Q: What does PBEsol, on the structure from r²SCAN+rVV10 give for Tl2ReF6 [Fm-3m]?
A: The electronic part of the relative permittivity from the PBEsol functional is 3.13.

Task: estimate the PBEsol, on the structure from r²SCAN+U result for YVO4 [I41/amd].
Answer: electronic part of the relative permittivity from the PBEsol functional 4.28

Task: estimate the PBEsol, on the structure from r²SCAN result for MgAu(CN)3 [P21/m].
Answer: electronic part of the relative permittivity from the PBEsol functional 3.78

Q: What does PBEsol, on the structure from r²SCAN give for BeCN2 [I-4m2]?
A: The electronic part of the relative permittivity from the PBEsol functional is 3.69.

Task: estimate the PBEsol, on the structure from r²SCAN result for ordered Na0.4Li0.6N3 [C2/m].
Answer: electronic part of the relative permittivity from the PBEsol functional 2.68

Task: estimate the PBEsol, on the structure from r²SCAN+D4 result for Si6I7Br7 [P1].
Answer: electronic part of the relative permittivity from the PBEsol functional 3.83

Q: What does PBEsol, on the structure from r²SCAN+U give for CaNiMnO5 [P-1]?
A: The electronic part of the relative permittivity from the PBEsol functional is 8.1.